Simulation summary

CsSnCl₂Br [P4/mmm] by PBEsol (remark: doubtful: the gap is so narrow that the bands may be inverted) => reciprocal of the direction-averaged inverse hole effective mass 0.046 m0
NaLiBi2Te4 [Pmma], 2 + 2 superlattice by r2SCAN (remark: doubtful: differences from other cells or methods may come from unequal k-meshes, smearings or other settings) => reciprocal of the direction-averaged inverse hole effective mass 0.600 m0
InZnSiN₃ [Cc] by PBEsol => reciprocal of the direction-averaged inverse hole effective mass 0.806 m0
SrSe₂ [I4/mmm] by r2SCAN => reciprocal of the direction-averaged inverse hole effective mass 0.723 m0